DFT results

At the r2SCAN, for the best-conducting or the mean polarisation level, TlIrO₃ [#194] (wavelength: 633, thickness: 10) shows a lowest plasmon resonance energy (max-conductivity or avg. polarization) of 1.91 eV. According to r2SCAN, for the best-conducting or the mean polarisation, TiRuGe [#46] (remark: above a zero of ε1 at 0.19 eV that is too damped to count) has a lowest plasmon resonance energy (max-conductivity or avg. polarization) of 21.17 eV.